ωB97M-V/SMD//B3LYP-D4 predicts that the first intermediate in the aqueous cleavage of the Si-C bond of SiF3-CH=CH2 (a cluster model of a low-k film, as made or after a plasma) by HF2⁻ (3 further explicit waters, etchant at 1 mol/L, associative path; at this point: adduct) has a Wiberg bond order between the central Si and the leaving C of 0.76, a charge of the central Si in Knizia's intrinsic atomic orbital scheme of 1.94 e and an IAO charge q(C) of the leaving atom of -0.62 e.